Simulation summary

| Compound | Space group | Case | Theory | Result | experimental value |
|---|---|---|---|---|---|
| In6TeSe3S2 | - | sheet | DFT-PBEsol | lattice parameter a 6.913 Å; average nearest-neighbour interatomic distance 2.608 Å; thickness d from the bottommost to the topmost atom 5.531 Å; mean bond length at the In site for 4-fold coordination 2.668 Å | - |
| SnSi5Ge6 | Pm, No. 6 | B on the Si site (site 4 of 5), 1 in 10 | DFT-r2SCAN | lattice parameter a 6.858 Å; lattice constant b 3.897 Å; c lattice constant 9.716 Å; ⟨d⟩ from the doped site to its 4 NNs 2.164 Å; ΔV/V (per-atom volumes) -3.424 % | - |
| (010) TiIrSi2 surface | P21/m, No. 11 | 4.0 Å film | DFT-r2SCAN | density of states within about 0.2 eV of the Fermi energy 0.489 states/eV per atom | - |
| Si2GeN4 | P21/m, No. 11 | - | DFT-PBEsol | volume 11 Å3/atom | - |
| (110) SnS2 surface | I-42d, No. 122 | 7.8 Å film | WC | calculated direct band gap 1.503 eV | bulk SnS2 (CdI2 type (C6), P-3m1): smallest direct gap = 2.88 eV (direct transition, optical absorption) |
| Na8Cu4Ti4S15Cl | P-6m2, No. 187 | - | DFT-r2SCAN | density of states within about 0.4 eV of the Fermi energy 0.462 states/eV per atom | - |
| YSc2AlN4 | Cm, No. 8 | - | revPBE | electron effective mass 0.27 m0 | - |
| Mg2PdAg | Cmmm, No. 65 | under +1.2% of biaxial strain in the (110) plane | DFT-PBE | density of states within about 0.4 eV of the Fermi energy 0.354 states/eV per atom | - |
| (010) In3PAsSb surface | Imm2, No. 44 | 6.6 Å film | PBE+D3(BJ) | ionization potential 4.7 eV | - |
| KLiBi2O6 | R32, No. 155 | - | DFT-PBEsol | density ρ 6.841 g cm⁻³; average nearest-neighbour interatomic distance 2.154 Å; lattice parameter a 5.745 Å; c lattice constant 14.27 Å; mean bond length at the Li site for 3-fold coordination 2.168 Å; mean bond length at the K site for 3-fold coordination 2.477 Å | - |
| B20 RuGe | P213 | - | rev-vdW-DF2 | volume 15 Å3/atom | - |
| NbWMo | P3m1, No. 156 | - | rSCAN | density of states within about 0.4 eV of the Fermi energy 0.488 states/eV per atom | - |
| TaNbCN | R3m, No. 160 | neutral Ta antisite on the Nb site, 28-atom cell, from the pure elements | DFT-PBEsol | defect formation energy 0.1 eV | - |
| Mg2SnZn3S3Se3 | P31m, No. 157 | - | PET-OMAD-S (machine-learned potential) | ΔHf -0.8 eV atom⁻¹ | - |
| Sn2S3Se | Imm2, No. 44 | As on the S site (site 2 of 3), 1 in 12 | DFT-PBE | calculated largest energy gap near the Fermi level 0.281 eV; calculated energy gap between occupied and unoccupied states 0.000 eV | - |
| Sn2Si4C5Ge | Cm, No. 8 | - | DFT-r2SCAN | density of states within about 0.4 eV of the Fermi energy 0.054 states/eV per atom | - |